Ba3ZrTi2O9 (P4mm), -0.5% uniaxial strain along [001] by rigid-ion Morse (force field) (remark: doubtful) => strain energy Es 0.235 meV/atom, uniaxial stress σ (positive in tension) -1.109 GPa